Calculated properties

r2SCAN predicts that Zn2AuInO4 (R3m) (temperature: 300, doping: 20) has a Fermi surface complexity factor at 300 K for an electron concentration of 10²⁰ cm⁻³ of 0.8, a ratio of the maximum n-type power factor along the best axis to the worst-axis power factor at the same carrier concentration and 300 K of 1.4, a Nv*K* for holes (p = 10²⁰ cm⁻³, T = 300 K) of 11.8, a p-type PF_best/PF_worst at 300 K and the optimal doping for the best axis of 1000 and a two-signed Seebeck coefficient at 300 K of 0.0 μV/K. r2SCAN predicts that Ag4CsKSeTe2 (C2/m, monoclinic) (temperature: 300, doping: 20) has a Fermi surface complexity factor at 300 K for an electron concentration of 10²⁰ cm⁻³ of 0.8, a ratio of the maximum n-type power factor along the best axis to the worst-axis power factor at the same carrier concentration and 300 K of 5.1, a Nv*K* for holes (p = 10²⁰ cm⁻³, T = 300 K) of 2.0 and a p-type PF_best/PF_worst at 300 K and the optimal doping for the best axis of 42.1.